RPBE + transition-state theory with r2SCAN vibrations gives Al vacancy in Ni2Al3 [P-3m1] (remark: the same calculation in r2SCAN missed its lab check on diffusion in compounds) a log10 of the defect's own diffusion coefficient in cm²/s at 300 °C (in the basal plane) of -7.5.
r2SCAN + transition-state theory with r2SCAN vibrations gives Si vacancy in Ru2Si [Pnma] (remark: this method missed its lab check on diffusion in compounds; its lowest form is Ru vacancy plus Ru on Si's site) a log10 of the defect's own diffusion coefficient in cm²/s at 300 °C (along a) of -25.2.